{"compound": "ZnTe", "space_group": "F-43m", "method": "a photodiode's simulation (drift-diffusion, with HSE06's gap and AMSET on r²SCAN's bands)", "remark": "for evenly absorbed light, since the calculation absorbs none", "photodiode 3 dB bandwidth [GHz]": 35.11, "photodiode saturation current density [A/cm²]": 8492.6}
{"compound": "ScTeBr", "space_group": "Pmmn", "system": "wavelength: 193, thickness: 2000, diameter: 50, bias: 3, gap: HSE06, bands: hse06", "method": "a photodiode's simulation (drift-diffusion, with HSE06's gap and carriers and r²SCAN's spectrum)", "photodiode 3 dB bandwidth [GHz]": 2.04, "quantum efficiency at a wavelength of 193 nm [%]": 100, "product of 3 dB bandwidth and QE [GHz]": 2.04, "photodiode saturation current density [A/cm²]": 114.4}
{"compound": "Zr3N4", "space_group": "Pnma", "method": "a photodiode's simulation (drift-diffusion, with HSE06's gap and AMSET on r²SCAN's bands)", "photodiode 3 dB bandwidth [GHz]": 9.10, "product of 3 dB bandwidth and QE [GHz]": 8.88, "photodiode saturation current density [A/cm²]": 8281.6, "quantum efficiency at a wavelength of 430 nm [%]": 98}
{"compound": "scheelite-type NaReO4", "method": "a photodiode's simulation (drift-diffusion, with HSE06's gap and AMSET on r²SCAN's bands)", "photodiode 3 dB bandwidth [GHz]": 0.40, "product of 3 dB bandwidth and QE [GHz]": 0.40, "photodiode saturation current density [A/cm²]": 36.6, "quantum efficiency at a wavelength of 193 nm [%]": 100}
{"compound": "ZrSi2O6", "space_group": "C2/c", "method": "a photodiode's simulation (drift-diffusion, with HSE06's gap and AMSET on r²SCAN's bands)", "remark": "for evenly absorbed light, since the calculation absorbs none", "photodiode 3 dB bandwidth [GHz]": 0.35, "photodiode saturation current density [A/cm²]": 85.3}
{"compound": "KSc(SO4)2", "space_group": "C2/m", "method": "a photodiode's simulation (drift-diffusion, with HSE06's gap and AMSET on r²SCAN's bands)", "remark": "for evenly absorbed light, since the calculation absorbs none", "photodiode 3 dB bandwidth [GHz]": 0.20, "photodiode saturation current density [A/cm²]": 56.3}
{"compound": "InAl2P3", "space_group": "Cmc21", "system": "wavelength: 213, thickness: 1200, diameter: 40, bias: 3, gap: HSE06, bands: semilocal", "method": "a photodiode's simulation (drift-diffusion, with HSE06's gap and AMSET on r²SCAN's bands)", "photodiode 3 dB bandwidth [GHz]": 17.17, "quantum efficiency at a wavelength of 213 nm [%]": 100, "product of 3 dB bandwidth and QE [GHz]": 17.17, "photodiode saturation current density [A/cm²]": 1451.6}
{"compound": "β-GeS2", "method": "a photodiode's simulation (drift-diffusion, with HSE06's gap and AMSET on r²SCAN's bands)", "photodiode 3 dB bandwidth [GHz]": 0.55, "product of 3 dB bandwidth and QE [GHz]": 0.08, "photodiode saturation current density [A/cm²]": 91.0, "quantum efficiency at a wavelength of 355 nm [%]": 15}
{"compound": "SnB4O7", "space_group": "Pmn21", "method": "a photodiode's simulation (drift-diffusion, with HSE06's gap and AMSET on r²SCAN's bands)", "remark": "for evenly absorbed light, since the calculation absorbs none", "photodiode 3 dB bandwidth [GHz]": 3.04, "photodiode saturation current density [A/cm²]": 3090.9}
{"compound": "NaLiTe", "space_group": "Pnma", "system": "wavelength: 230, thickness: 2000, diameter: 80, bias: 5, gap: HSE06, bands: semilocal", "method": "a photodiode's simulation (drift-diffusion, with HSE06's gap and AMSET on r²SCAN's bands)", "photodiode 3 dB bandwidth [GHz]": 2.09, "quantum efficiency at a wavelength of 230 nm [%]": 100, "product of 3 dB bandwidth and QE [GHz]": 2.09, "photodiode saturation current density [A/cm²]": 139.2}
{"compound": "Al3BC3", "space_group": "P63/mmc", "method": "a photodiode's simulation (drift-diffusion, with HSE06's gap and AMSET on r²SCAN's bands)", "remark": "for evenly absorbed light, since the calculation absorbs none", "photodiode 3 dB bandwidth [GHz]": 3.19, "photodiode saturation current density [A/cm²]": 883.7}
{"compound": "Zn3MoN4", "space_group": "Pmn21", "system": "wavelength: 355, thickness: 2000, diameter: 50, bias: 3, gap: HSE06, bands: semilocal, shift: -0.79", "method": "a photodiode's simulation (drift-diffusion from r²SCAN and HSE06, with an input set by hand)", "remark": "with an input set by hand", "photodiode 3 dB bandwidth [GHz]": 1.36, "quantum efficiency at a wavelength of 355 nm [%]": 100, "product of 3 dB bandwidth and QE [GHz]": 1.36, "photodiode saturation current density [A/cm²]": 92.5}